BeB2O4 (Pna21), (010) surface / r2SCAN / surface energy: 1.33 J/m²